[r²SCAN+rVV10] TiN(100) (clean surface), reaction [C4H11O3Si]* + Mo(CO)6 → [C4H11O3Si]Mo(CO)5* + CO at a full inhibitor layer of butyltrihydroxysilane (bound by Si(nBu)(OH)3 → SiC4H11O3* + ½ H2; 5.6 per nm²), less one molecule per cell,, 1.78 nm² of surface per supercell (remark: not checked against measurements; a higher saddle may lie on the way; a structure isn't fully relaxed; from a constrained structure, not a true saddle): transition-state energy relative to the separated reactants = 2.19 eV